Simulation summary

With MACE-MPA-0 (machine-learned potential), we obtain for the point defect Al_{Ga} (site 2 of 4) in trigonal InGa2N3 in P3m1 (1-in-12 replacement) a substitution energy of -1.76 eV.

Calculations on the point defect C_{N} in rhombohedral ScInN2 in R-3m (1-in-14 replacement) with PBEsol yield a substitution energy of 3.63 eV.

Calculations on I substituting for S (next to 3 Mo) in TiMoS4 in P-6m2 (1 in 16) with PBE+D3(BJ) yield a substitution energy of 1.05 eV.

With PET-OMat-S (machine-learned potential), we obtain for Sb substituting for Si in Si2N2O in Cmc21 (1 in 12) a substitution energy of 6.03 eV.

With PET-MAD-S 1.6+D3(BJ) (machine-learned potential), we obtain for I substituting for Te in Ga2TeSe in R3m (under -1% of biaxial strain in the (0001) plane (on the ordered crystal's own axes), 1 in 7) a substitution energy of 0.40 eV.

With PBEsol, we obtain for the point defect P_{Si} (site 1 of 3) in monoclinic Ge7Si3 in Cm (1-in-9 replacement) a substitution energy of 0.52 eV.

With PBEsol, we obtain for In substituting for Al in hcp Al in P63/mmc (1 in 48) a substitution energy of 0.69 eV.

With PBE, we obtain for the point defect Sn_{Al} in rhombohedral AlCu in R-3m (1-in-16 replacement) a substitution energy of 1.00 eV.

Calculations on the point defect Ge_{Si} in cubic nickel disilicide (NiSi2) in Fm-3m (1-in-16 replacement) with PET-MAD-S 1.6 (machine-learned potential) yield a substitution energy of 0.53 eV.

With PBEsol, we obtain for the point defect Cl_{S} (site 1 of 2) in monoclinic Cu2In2S3Se in C2 (1-in-12 replacement) a substitution energy of 0.80 eV.

Calculations on the point defect Cl_{S} in rhombohedral Zn2STe in R3m (1-in-7 replacement) with LDA (remark: doubtful: it includes the strain energy of another functional's geometry) yield a substitution energy of 1.03 eV.

With r2SCAN, we obtain for the point defect B_{Si} (site 1 of 2) in orthorhombic SnSi2Ge3 in Pmn21 (1-in-8 replacement) (remark: doubtful) a substitution energy of 0.91 eV.